DFT results

Crystal & Space group & Functional & Result \\
\hline
Pd3Se & Immm & r2SCAN & ΔH$_f$ -0.10 eV atom⁻¹ \\
trigonal AgF$_6$IrZn & P$\bar{3}$1c, No. 163 & r2SCAN & V/N 14.3 Å³/atom \\
Sc3Ga2Al & Cmmm & r2SCAN & nearest-neighbour Sc–Ga distance 2.86 Å; nearest-neighbour Sc–Al distance 2.90 Å \\
Hf2AuSi2 & P4/mbm & r2SCAN & reflectivity at 450 nm 48 %; reflectivity at 550 nm 48 %; reflectivity at 633 nm 51 %; reflectivity at 650 nm 52 % \\
rhombohedral SnTe$_2$Ti & R$\bar{3}$m, No. 166 & r2SCAN+rVV10 & main component V$_{zz}$ of the EFG tensor at Ti -3.21 ×10²¹ V/m²; (V$_{xx}$ − V$_{yy}$)/V$_{zz}$ at the Ti site 0.00; magnitude of the Ti quadrupole coupling constant 19.2 MHz; highest nuclear quadrupole resonance frequency of titanium 4.11 MHz; main component V$_{zz}$ of the EFG tensor at Sn 11.8 ×10²¹ V/m²; (V$_{xx}$ − V$_{yy}$)/V$_{zz}$ at the Sn site 0.00 \\
monoclinic C$_{11}$H$_{13}$F$_3$O$_7$ & P2$_1$, No. 4 & r2SCAN+rVV10 & m$_h$* (∥ b) 11 m_0; m$_h$* (∥ a) 12 m_0 \\
KOH·4H2O & P21/c & r2SCAN+rVV10 & band gap pressure coefficient 182 meV/GPa; calculated volume deformation potential of the band gap a$_V$ -3.67 eV; calculated direct band gap deformation potential ∂E$_g$,dir/∂ln V -3.81 eV; bulk modulus of elasticity 20.2 GPa \\
rhombohedral Mn$_3$NbO$_{24}$P$_6$ & R3, No. 146 & r2SCAN+U & magnetization M 0.06 μ_B/atom \\
orthorhombic F$_3$ORbV & Pbam, No. 55 & r2SCAN+U & energy above hull (E$_{hull}$) 3 meV/atom; density 3.59 g cm⁻³ \\
monoclinic CuGa & C2/m, No. 12 & r2SCAN & σ$_{abs}$/V for a small spherical nanoparticle in water at λ = 400–700 nm 11 μm²/μm³; σ$_{abs}$/V for a small spherical nanoparticle in water at λ = 700–1350 nm 3.6 μm²/μm³ \\
ScZrCoRu & F-43m & r2SCAN & calculated E$_{gap}$ 0.00 eV \\
AgCoPtO4 & Imma & r2SCAN+U & calculated E$_{gap}$ 1.32 eV \\